Computed values

Pb3(XeF2)11(PF6)6 (C2/m) by r2SCAN+rVV10 -> P–F nearest-neighbor distance 1.59 Å, Xe–F nearest-neighbor distance 2.01 Å, Pb–F nearest-neighbor distance 2.49 Å
SrCuSn2 (#63) by r2SCAN meta-GGA -> Cu–Sn nearest-neighbor distance 2.57 Å, Sr–Sn nearest-neighbor distance 3.48 Å
TiTaN (#62) by r2SCAN meta-GGA -> Ti–N nearest-neighbor distance 2.02 Å, Ta–N nearest-neighbor distance 2.13 Å
La2RuC4 (#72) by r2SCAN meta-GGA -> C–C nearest-neighbor distance 1.36 Å, Ru–C nearest-neighbor distance 2.05 Å, La–C nearest-neighbor distance 2.58 Å
Cs2Mg3AcF12 (#166) by r2SCAN meta-GGA -> Mg–F nearest-neighbor distance 1.97 Å, Ac–F nearest-neighbor distance 2.49 Å, Cs–F nearest-neighbor distance 2.89 Å
Ag2RhIn (#123) by r2SCAN meta-GGA -> Ag–Ag nearest-neighbor distance 2.78 Å, Rh–In nearest-neighbor distance 2.78 Å
Pd4AgGa (#65) by r2SCAN meta-GGA -> Pd–Ga nearest-neighbor distance 2.67 Å, Pd–Ag nearest-neighbor distance 2.68 Å
Fe4ZnGa11 (#10) by r2SCAN meta-GGA -> Fe–Ga nearest-neighbor distance 2.33 Å, Fe–Zn nearest-neighbor distance 2.44 Å